First-principles data

Formula, System, Theory, Remark, Segregation energy from a substitutional site in bulk Ru (negative if bound) [eV]
Nb-doped (112̄1)[11̄00] symmetric tilt GB in hcp Ru, "one solute per 0.84 nm² of GB, occupying the most loosely packed Ru site", r²SCAN, this method missed its lab check, -0.36